Computed values

At the r2SCANh level, Ga19Sn5SbO40 (Cm) shows a formation energy from the elements of -1.99 eV/atom.
At the r²SCAN level, Pd₄Ir₃₁Ta₅ (No. 187) shows a formation energy from the elements of -0.32 eV/atom.